compound  method  result
atomic O adsorbed on Al-terminated D023-ZrAl3(110)  rev-vdW-DF2  nearest-neighbour O_ads–Al_surf distance 1.79 Å; nearest-neighbour O_ads–Zr_surf distance 2.29 Å
atomic O adsorbed on Al/Cu-terminated η2-CuAl(001) (axes b < c < a)  rev-vdW-DF2  nearest-neighbour O_ads–Al_surf distance 1.77 Å
CF₂C(O)CHC(CF)O on the (101) face of Al/Cu-terminated θ-CuAl₂  rev-vdW-DF2  nearest-neighbour O_ads–Al_surf distance 1.79 Å; nearest-neighbour C_ads–Al_surf distance 2.03 Å; nearest-neighbour C_ads–Cu_surf distance 2.05 Å; nearest-neighbour O_ads–Cu_surf distance 2.21 Å; longest oxygen-carbon bond length in the adsorbate 1.42 Å; longest intra-adsorbate C-C bond length 1.45 Å